Simulation summary

When an In atom (bonded to 5 O and 1 H; to 6 O without the defect; 2.06 Å from the defect) at an O vacancy holding one H (charge -1; as H on metal; the missing O was bonded to 2 In and 2 Zn; nearest metals Zn at 1.8 Å, In at 2.1 Å, Zn at 2.1 Å, In at 2.4 Å and Ga at 3.3 Å) in amorphous InGaZnO4 cooled from the melt at 270 K/ps is calculated with DFT-r2SCAN (remark: such values missed their lab check, which had only other elements; a learned potential made the glass; it may ionize in a larger cell; metals trap two of the electrons, and in HSE06 such forms are almost never as stable as charge +1), the quadrupole coupling C_Q of ¹¹⁵In is 270 MHz and the field-gradient asymmetry η is 0.10.